| Compound | Space group | Case | Functional | Result |
|---|---|---|---|---|
| Ti3Fe2Al | P4/mmm | (101) surface, 5.6 Å film | PBEsol+DMFT | max. long-lived d moment (PM state) 0.495 Bohr magnetons; largest equal-time local magnetic moment of any d shell 1.830 Bohr magnetons; mass enhancement m*/m 1.341 |
| V₃C | Pmmn | neutral C self-interstitial, 32-atom cell, C-rich | GGA-PBEsol | defect formation energy -0.30 eV |